Computed values

When a single Re atom adsorbed on monolayer 1T-SnS2 is calculated with rev-vdW-DF2 (remark: the same calculation in r2SCAN+rVV10 missed its lab check on barriers; the adatom is metastable, as it's lower once it enters or rearranges the surface; it may sink or react before it hops), the hopping diffusion barrier in the easiest direction is 2.160 eV. When the monoclinic P21/c phase of HfO2 with 12.5% of its cations replaced by La, one adjacent cation plane after another along the c axis of the polar phase, and 3.12% of its O atoms removed for charge neutrality (variable-cell relaxation to zero stress, Hf28La4O62 supercell) is calculated with DFT (r2SCAN) (remark: not checked against measurements; the polar phase is strongly distorted), the energy relative to the polar Pca21 phase is -11.3 meV per formula unit.